Ti5Ga2Sn (I4/mcm) was studied in r2SCAN, where its electronic DOS at the Fermi energy equals 0.66 per eV per atom. Na3In(PO4)2 (C2/m) was studied in r2SCAN, where its EFG tensor eigenvalue Vzz for In equals -4.35 ×10²¹ V/m², its electric field gradient asymmetry η at the indium nucleus equals 0.60, its magnitude of CQ(In) equals 81.2 MHz, its highest ν_NQR(In) equals 13.1 MHz, its EFG tensor eigenvalue Vzz for P equals -2.22 ×10²¹ V/m² and its electric field gradient asymmetry η at the phosphorus nucleus equals 0.26. Within r2SCAN, MnAu6In (P4/mmm) is found to have an atomic volume of 17.8 A^3/atom. Within r2SCAN, YPdCu (C2/m) is found to have a real part of the dielectric function at 633 nm of -1.1 and an imaginary relative permittivity (2nk) at 633 nm of 15. Within r2SCAN, LaCu4As3 (P4/mmm) is found to have a magnitude of CQ(Cu) of 7.69 MHz and a highest ν_NQR(Cu) of 3.95 MHz. Within r2SCAN, Pt6AuZn (P4/mmm) is found to have an E_f of -0.16 eV atom⁻¹. Within r2SCAN, AcMo2O7F (P2/c) is found to have a shortest Mo–O bond length of 1.69 Å and a shortest Ac–F bond length of 2.37 Å. Cu2HfS3 (C2/m) was studied in r2SCAN with spin–orbit coupling, where its spin splitting of the valence band equals 0.00 meV, its spin-splitting coefficient αVB equals 0.00 eV Å, its conduction-band spin splitting equals 0.00 meV and its spin-splitting coefficient αCB equals 0.00 eV Å.